formula	symmetry	system	functional	result	measured
cubic Al6 Cl1 F1 K4 O24 Si6 Tl4	P23	temperature: 300	DFT-HSE06	phonon thermal conductivity in the direction of highest conductivity at 300 K from HSE06 Boltzmann transport calculations 1.23 W m-1 K-1; isotopically pure mean κL at 300 K (HSE06, BTE) 1.23 W m-1 K-1; fractional four-phonon scattering rate Γ4/Γ_tot of heat-carrying phonons at 300 K from the HSE06 Boltzmann transport equation (BTE) 13.0 %; phonon mean free path at 50% cumulative lattice thermal conductivity at 300 K (BTE, HSE06) 1.9 nm; lattice contribution to the a-axis thermal conductivity at 300 K (HSE06 + BTE) 1.23 W m-1 K-1; lattice thermal conductivity κb at 300 K from HSE06 BTE calculations 1.23 W m-1 K-1	-
(100) orthorhombic hafnium disilicide surface	Fddd	-	DFT-r2SCAN	E_vac − EF 4.01 eV	HfSi2 (Cmcm): work function = 4.51 eV (298 K)
orthorhombic Ba2 Os3 Si5	Ibam	-	DFT-r2SCAN	V/N 18.7 Å³ per atom	-
cubic Au3 Ge2 P6 Si3	I-43m	temperature: 300	Boltzmann equation in the hybrid HSE06	average lattice thermal conductivity at 300 K (HSE06) 0.50 W m-1 K-1; LTC in the most thermally resistive direction at 300 K from the phonon Boltzmann equation at the HSE06 level 0.50 W m-1 K-1; HSE06 Boltzmann-transport lattice thermal conductivity anisotropy (highest/lowest direction) at 300 K 1.00; mean phonon Γ/ω (HSE06, 300 K) 6.1 %; wave-like tunneling fraction of κL at 300 K from the Boltzmann transport equation with HSE06 46.00 %	-
orthorhombic Al1 Ga1 I4	Pnna	-	DFT-r2SCAN	bulk modulus 5 GPa	-
tetragonal zinc diarsenide	P4₁2₁2	temperature: 600, bands: hse06, carriers: electrons, doping: 19	AMSET without the carriers' screening of phonons (r²SCAN's bands fitted to HSE06's, with spin-orbit coupling)	S (AMSET, ne = 10¹⁹ cm⁻³, T = 600 K) -489 μV K⁻¹; (S²σ)_max (n-type, T = 600 K, AMSET) 76.5 μW/(cm K²); maximum n-type power factor along the best axis at 600 K (AMSET) 104.3 μW/(cm K²); n-type power factor anisotropy at 600 K (AMSET, best-axis peak over worst-axis value at the same doping) 4.9; ZT at optimal n-type doping (T = 600 K, assumed κL) 1.78	-
hexagonal C3 Sc1 W2	P6₃/mmc	-	DFT-r2SCAN	magnetization M 0.00 μB/atom	-
YAgSe2	P3m1	temperature: 900, bands: hse06, carriers: holes, doping: 19	strained cells' levels (r²SCAN, without spin-orbit coupling)	deformation potential constant for holes 1.7 eV	-
orthorhombic Li2 S3 Si1	Cmc2₁	-	DFT-r2SCAN	V/N 19.6 Å³ per atom	-
tetragonal Nb4 Sn2 Ti1 W1	P-4m2	-	DFT-r2SCAN	bulk modulus 174 GPa	-
orthorhombic antiperovskite Ba₃SiO	-	temperature: 600, bands: hse06, carriers: electrons, doping: 19	AMSET without the carriers' screening of phonons (r²SCAN's bands fitted to HSE06's, with spin-orbit coupling)	μn at 600 K from AMSET 27 cm²/(V s); AMSET electron mobility along the second-best axis at 600 K 23 cm²/(V s); relative contribution of polar optical phonons to electron scattering in the pure crystal at 600 K 98 %; Fröhlich scattering rate for electrons in the pristine material at 600 K 128.7 per ps; AMSET-calculated mobility at 600 K for an electron concentration of 10¹⁹ cm⁻³ 25 cm²/(V s); electron conductivity σn at 600 K (10¹⁹ electrons/cm³, AMSET) 39 S/cm	-
monoclinic Au1 In1 Sb8 Zn2	P2₁	temperature: 300	Boltzmann equation in PET-MAD, on a structure that the potential relaxed and DFT didn't	relative coherence contribution to the lattice thermal conductivity at 300 K (BTE, machine-learned potential) 9.71 %; four-phonon scattering fraction for heat-carrying phonons at 300 K (BTE, MLIP) 12.2 %; phonon mean free path at 50% cumulative lattice thermal conductivity at 300 K (BTE, machine-learning potential) 38.2 nm; MLIP lattice thermal conductivity in the a direction at 300 K from the phonon BTE 0.84 W m-1 K-1; phononic thermal conductivity κph parallel to the crystallographic b axis at 300 K from the BTE with a machine learning potential (MLP) 0.87 W m-1 K-1; lattice thermal conductivity along the c axis at 300 K (BTE, MLIP) 0.99 W m-1 K-1	-
orthorhombic Al1 As1 Ge2	Pmn2₁	-	r²SCANh	magnetization M 0.00 μB/atom	-
(100) cubic Ba4 Nb3 O12 Sc1 surface	Im-3m	-	DFT-r2SCAN	specific surface energy 1.18 J/m2	-
triclinic As1 Sb9 Si1 Zn11	P1	temperature: 600, bands: hse06, carriers: holes, doping: 19	strained cells' levels (r²SCAN, without spin-orbit coupling)	deformation potential constant for holes 1.7 eV	-
orthorhombic Cu1 K2 S4 V1	Fddd	-	DFT-r2SCAN	bulk modulus 23 GPa	-
ZnReO3	R32	-	DFT-r2SCAN	theoretical density 9.29 g/cc; E_hull (compound itself excluded from the hull) 164 meV atom⁻¹; E_coh 4.98 eV/atom	-
hexagonal C1 N1 Re2 W2	P-6m2	-	DFT-r2SCAN	G 224 GPa; Young's modulus E 567 GPa	-
hexagonal B1 Be1 Ti1	P6₃/mmc	spin-orbit: if heavy	DFT-r2SCAN	r2SCAN resistivity of a square wire of width 8 nm at 300 K, including any spin-orbit correction 23.5 μΩ cm	-
tetragonal Ag2 Au1 Ta1 Te4	P-42m	-	r²SCAN+rVV10	theoretical density 7.33 g/cc; E_hull (compound itself excluded from the hull) 9 meV atom⁻¹; E_coh 3.77 eV/atom	-
Ag2Ga2Te3Se	C2	-	DFT-r2SCAN	electronic part of the relative permittivity at the r²SCAN level 9.43	-
HgSiO3	P63/m	-	r²SCAN0, of the electrons alone, at long wavelengths	birefringence magnitude 0.199; refr. index 1.579	-
(10-14) alpha-titanium carbosilicide surface	-	-	DFT-r2SCAN	E_vac − EF 4.51 eV	Ti3SiC2 (P63/mmc): work function = 5.07 eV
monoclinic Pt3 Rh1 W2	Cm	-	the bands' velocities (r²SCAN, with PBEsol's spin-orbit correction)	Drude plasma energy at the r2SCAN level, with any correction for the spin-orbit interaction 5.60 eV	-